Simulation summary

NaCu3Mn4O12 (space group Im-3) by r2SCAN -> shear modulus 112 GPa, E 289 GPa
La4CoNi16Ru3 (space group P-6) by r2SCAN -> shear modulus 52 GPa, E 138 GPa
SnRuTe (space group P2_1/c, No. 14) by r2SCAN+rVV10 -> shear modulus 78 GPa, E 192 GPa
LaGaTe2 (space group R-3m, No. 166) by r2SCAN -> shear modulus 19 GPa, E 47 GPa